## KAgO2 [Cmcm]
DFT-r2SCAN results
crystallographic density D$_{x}$: 3.97 g cm⁻³
decomposition energy (negative if stable): 6 meV atom⁻¹
cohesive energy E$_{c}$: 3.13 eV atom⁻¹

## Ta$_{2}$OsB$_{2}$ [P4/mnc]
DFT-PBE results
crystallographic density D$_{x}$: 15.86 g cm⁻³
decomposition energy (negative if stable): 12 meV atom⁻¹
cohesive energy E$_{c}$: 8.08 eV atom⁻¹
DOS at the Fermi level: 0.41 per eV per atom